Simulation summary

Formula  Symmetry  Case  Functional  Mean density of states in a window of roughly ±0.4 eV centred on E<sub>F</sub> [states/eV per atom]
Au-Ag-Sn compound Au<sub>5</sub>Ag<sub>6</sub>Sn  Immm  neutral Au vacancy (site 2 of 3), 36 atoms per supercell  r2SCAN+SOC  0.281
Ir-Co-Cu-Al compound IrCo<sub>2</sub>Cu<sub>2</sub>Al<sub>5</sub>  C2/m  Ga-for-Al substitution (next to 3 Al, 3 Co, 3 Cu and 2 Ir), 1/15 substitution  SG4  0.480
Sc5O2  C2/c  C substituting for O, 25% C  LDA  1.129
NiAs-type IrSn  P6<sub>3</sub>/mmc  Bi-for-Ir substitution, 16.7% Bi substitution  HISS  0.339